a-Ta$_{2}$O$_{5}$ (4.7 OH/nm²), etch step *Ta + *OH + HF(g) + H2O(g) → *Ta-F + H2O(g) + H2O(g) (HF turning OH into H2O, with H2O as the proton's relay), at a site with one Ta that starts bonded to O at 1.88, O at 1.89, O at 1.90, O at 1.91 and O at 2.05 Å, 1.27 nm² cell / transition-state theory on r2SCAN+rVV10 (remark: not checked against measurements; one patch of a glass that a learned potential made; the products lie above the transition state; the saddle may be that of another motion; the surface is metastable, as it has a lower form) / log base 10 of the per-second reaction rate constant of the adsorbed species at 25 °C: 6.1 / log base 10 of the per-second reaction rate constant of the adsorbed species at 250 °C: 8.5 / log base 10 of the per-second reaction rate constant of the adsorbed species at 600 °C: 9.8
amorphous In-Ga-Zn-O (In:Ga:Zn = 4:1:1), O atom (bonded to 3 In and 1 Ga; 2.96 Å from the defect) at an O vacancy (charge 0; the missing O was bonded to 2 In and 1 Ga; nearest metals In at 1.3 Å, In at 1.9 Å, Ga at 2.6 Å, Zn at 3.1 Å and In at 3.9 Å) / DFT-r2SCAN (remark: not checked against measurements; a learned potential made the glass; with the core hole its sign may differ) / initial-state O 1s binding energy relative to the average for oxygen in the defect-free film: 0.08 eV / O 1s BE shift (initial state only, same atom, defective minus pristine): 0.21 eV
θ-Al2O3 in C2/m, N on O's site next to a vacancy of Al, charge +1, spin 1/2, on the Al site with 4 O at a mean 1.77 Å and the O site with 3 Al at a mean 1.83 Å, about C1 symmetry, nucleus: O with 1 N at 1.20 Å and 2 Al at 2.00 to 2.07 Å, 1.2 Å from the atom with the most spin / r2SCAN on HSE06 geometries (remark: the sign means little, as η is near 1) / ¹⁷O quadrupole coupling constant: -5.63 MHz
gas-phase reaction RuI4 → RuI3 + I / a collision-limit estimate on CCSD(T)//PBE0-D3(BJ) (remark: not checked against measurements; the program warned about an electronic state) / upper limit of log10 k∞ (k∞ in s⁻¹) at 200 °C: -0.4 / upper limit of log10 k∞ (k∞ in s⁻¹) at 300 °C: 2.9 / upper limit of log10 k∞ (k∞ in s⁻¹) at 400 °C: 5.2